Simulation summary

amorphous indium gallium zinc oxide with an atomic ratio of In:Ga:Zn = 3:1:2, Zn atom (bonded to 4 O at 1.93 to 2.03 Å), pristine, quenched model 2 by LAK on r2SCAN geometries (remark: such values missed their lab check; a learned potential made the glass) → ⁶⁷Zn NMR quadrupolar coupling parameter C_Q -14.3 MHz
amorphous indium gallium zinc oxide with an atomic ratio of In:Ga:Zn = 1:3:6, Zn atom (bonded to 4 O; 3.20 Å from the defect) at interstitial H (charge -1; as H on metal; nearest metals Ga at 1.6 Å, Zn at 2.1 Å, In at 2.7 Å, Zn at 3.2 Å and Ga at 3.3 Å) by r²SCAN (remark: such values missed their lab check; a learned potential made the glass; usually not the lowest form at this charge; includes a lasting rearrangement of the glass; the sign means little, as η is near 1) → ⁶⁷Zn NMR quadrupolar coupling parameter C_Q -19.9 MHz, asymmetry parameter η of the electric field gradient tensor 0.93
amorphous InGaZnO4, Zn atom (with a share of the trapped electrons; neighbours O at 1.96, 1.97 and 1.97 Å; nearest metal In at 2.73 Å; 2.45 Å from the defect) at interstitial H (charge -1; as a hydroxyl; nearest metals Zn at 2.4 Å, Zn at 2.6 Å, In at 2.8 Å, In at 2.8 Å and In at 2.9 Å) by HSE06 on r2SCAN geometries (remark: such values missed their lab check; a learned potential made the glass; it may ionize in a larger cell; metals trap two of the electrons, and in HSE06 such forms are almost never as stable as charge +1) → ⁶⁷Zn NMR quadrupolar coupling parameter C_Q -13.3 MHz, asymmetry parameter η of the electric field gradient tensor 0.36
amorphous In-Ga-Zn oxide (In:Ga:Zn = 5:1:6), Zn atom (bonded to 4 O; 3.34 Å from the defect) at an O vacancy holding one H (charge -1; as H on metal; the missing O was bonded to 1 In, 1 Ga and 2 Zn; nearest metals Zn at 1.9 Å, Ga at 1.9 Å, In at 2.2 Å, Zn at 2.3 Å and Zn at 3.4 Å) by LAK on r2SCAN geometries (remark: such values missed their lab check; a learned potential made the glass; it may ionize in a larger cell; metals trap two of the electrons, and in HSE06 such forms are almost never as stable as charge +1) → ⁶⁷Zn NMR quadrupolar coupling parameter C_Q 37.3 MHz